Simulation summary

We ran a learned potential, harmonic, on a structure that the potential relaxed and DFT didn't on Mg2InNbO6 (R3) and found that its frequency of the softest zone-centre optic mode with a machine-learning interatomic potential (negative when imaginary) is 170 cm⁻¹, its MLIP highest zone-center phonon frequency without the non-analytical correction is 775 cm⁻¹, its lowest cell-doubling zone-boundary phonon frequency (MLIP, imaginary modes shown as negative) is 108 cm⁻¹, its largest imaginary phonon frequency from a machine-learning potential (given as negative, 0 if none) is 0 cm⁻¹, its maximum phonon frequency (machine-learning potential) is 847 cm⁻¹ and its MLIP-predicted mean phonon wavenumber is 381 cm⁻¹.
We ran a learned potential, harmonic, on a structure that the potential relaxed and DFT didn't on monoclinic Zn3(PO4)2 (trizinc bis(orthophosphate)) (#14) (element: Zn) and found that its frequency of the softest zone-centre optic mode with a machine-learning interatomic potential (negative when imaginary) is 71 cm⁻¹, its MLIP highest zone-center phonon frequency without the non-analytical correction is 1164 cm⁻¹, its lowest cell-doubling zone-boundary phonon frequency (MLIP, imaginary modes shown as negative) is 46 cm⁻¹, its largest imaginary phonon frequency from a machine-learning potential (given as negative, 0 if none) is 0 cm⁻¹, its maximum phonon frequency (machine-learning potential) is 1190 cm⁻¹ and its MLIP-predicted mean phonon wavenumber is 466 cm⁻¹.